Calculated properties

| compound | space group | system | functional | DOS near EF (about ±0.4 eV) [states/eV per atom] |
|---|---|---|---|---|
| monoclinic As4Al2NSb5 | Pm | on the lattice of In4Al2NSb5 | v2-sregTM | 0.367 |